- conversion of adsorbed N2H4 and adsorbed iodine into adsorbed NH2NH and adsorbed HI on Mo(110): rev-vdW-DF2 N–H distance in the transition state, breaking bond 2.35 Å, forming H-I bond distance at the TS 1.77 Å, ν_imag of the transition state (magnitude, slab frozen) 255 cm-1, net Bader charge of the adsorbate at the transition state -0.60 e, zero-point energy correction to the forward activation energy -0.24 eV
- the reaction Ta((CH3)3CN)(N(CH3)2)2(NH3)* → Ta((CH3)3CN)(HN(CH3)2)(N(CH3)2)(NH2)* on N-terminated ε-TaN(10-11): rev-vdW-DF2 N–H distance in the transition state, breaking bond 1.29 Å, forming N-H bond distance at the TS 1.30 Å, ν_imag of the transition state (magnitude, slab frozen) 1200 cm-1, net Bader charge of the adsorbate at the transition state -0.27 e, zero-point energy correction to the forward activation energy -0.21 eV
- N2H4* → NH2NH* + H* on the Mo/N-terminated β-Mo2N(001) surface: rev-vdW-DF2 N–H distance in the transition state, breaking bond 1.45 Å, ν_imag of the transition state (magnitude, slab frozen) 1289 cm-1, net Bader charge of the adsorbate at the transition state -0.39 e, zero-point energy correction to the forward activation energy -0.23 eV
- NH2N(a) → NHN(a) + H(a) on TiN(100)-N/Ti: rev-vdW-DF2 N–H distance in the transition state, breaking bond 1.34 Å, ν_imag of the transition state (magnitude, slab frozen) 1444 cm-1, net Bader charge of the adsorbate at the transition state -0.65 e, zero-point energy correction to the forward activation energy -0.16 eV